{"compound": "GaTiLa2O6", "space_group": "P4/mmm, No. 123", "system": "under an applied pressure of 5 GPa", "method": "HSE06", "theoretical E_gap [eV]": 0.00}
{"compound": "CuCoLaSi2", "space_group": "I-4m2, No. 119", "method": "PET-OMat-S (machine-learned potential)", "remark": "without LO-TO splitting", "highest Γ-point phonon frequency [cm^-1]": 332}
{"compound": "SnHg2S3", "space_group": "P-3m1, No. 164", "system": "with the lattice vectors of Cd2SnS3", "method": "PBEsol", "DOS within ~0.2 eV of E_F [states/eV per atom]": 0.207}
{"compound": "AlPd2Si2", "space_group": "P-3m1, No. 164", "method": "MACE-MPA-0 (machine-learned potential)", "G_VRH [GPa]": 17.11, "E_VRH [GPa]": 49.08, "elastic stiffness c11 [GPa]": 150.7, "elastic stiffness c12 [GPa]": 122.1, "elastic stiffness c13 [GPa]": 108.8, "elastic stiffness c33 [GPa]": 143.1}
{"compound": "TiCu2Cs2Se4", "space_group": "P42/mcm, No. 132", "system": "(001) biaxial strain, ε = -1%", "method": "PBEsol", "strain component in the direction normal to (001) [%]": 0.906}
{"compound": "CoNi4Si10", "space_group": "R-3m", "system": "+2.4% biaxial strain in the (0001) plane", "method": "PET-OMat-S (machine-learned potential)", "V/N [Å^3/atom]": 13.5}
{"compound": "TaLaO4", "space_group": "P2/c, No. 13", "method": "r2SCAN", "avg. NN distance at the La site (8 neighbors) [angstrom]": 2.513}
{"compound": "WMo3", "space_group": "P2/m", "system": "+1.2% uniaxial strain along [001]", "method": "r2SCAN", "longest W–neighbour distance in the first coordination sphere [angstrom]": 2.760, "avg. transverse strain ε_T [%]": -0.342}
{"compound": "VPb3O4F3", "space_group": "R3, No. 146", "method": "r2SCAN", "magnetization M [μB per atom]": 0.00}
{"compound": "Ca4GeN4", "space_group": "P21/c, No. 14", "system": "(010) biaxial strain, ε = -3%", "method": "r2SCAN", "longest N–neighbour distance in the first coordination sphere [angstrom]": 1.931, "strain component in the direction normal to (010) [%]": 1.619}
{"compound": "wurtzite CdTe", "space_group": "P63mc", "method": "Stillinger-Weber (force field)", "G_VRH [GPa]": 19.94, "E_VRH [GPa]": 51.74, "elastic stiffness c11 [GPa]": 70.55, "elastic stiffness c12 [GPa]": 30.32, "elastic stiffness c13 [GPa]": 26.96, "elastic stiffness c33 [GPa]": 73.82, "experiment": "CdTe (F-43m): shear modulus = 14.2 GPa; CdTe (zincblende, F-43m): Young's modulus = 37 GPa"}
{"compound": "MnBC", "space_group": "P-6m2, No. 187", "method": "PBE", "DOS within ~0.2 eV of E_F [states/eV per atom]": 0.316, "Fermi-surface average of v_F [10⁵ m/s]": 4.722, "spin polarization ratio near the Fermi energy [%]": -40.79, "max. atomic spin moment m_s [μ_B]": 3.297}